Simulation summary

[r2SCAN+rVV10] D03 Fe3Co (space group Fm-3m), (110) surface, 4.0 Å film: density of states within about 0.2 eV of the Fermi energy = 0.773 states/eV per atom, spin polarization near the Fermi level = -60.28 %, largest local magnetic moment (spin contribution) = 2.936 Bohr magnetons
[DFT (PBEsol)] Mg2Zn2S3Se (space group P3m1), (11-20) surface, 5.9 Å film: theoretical smallest direct gap = 2.629 eV